First-principles data

formula; symmetry; case; method; ΔE vs. the undeformed cell [meV per atom]; direction-averaged in-plane stress σip (positive for tension) [GPa]
ilmenite-type ZnTiO3; R-3; +2.4% biaxial strain in the (0001) plane; SG4; 13.96; 9.171